Computed values

formula	theory	remark	energy of substitutional H above the most favourable H configuration there [eV]	interstitial H energy relative to the most stable H site there [eV]
H diffusion along the bcc Mo Σ5[001](210) STGB	r2SCAN meta-GGA	this method missed its lab check	0.65	0.00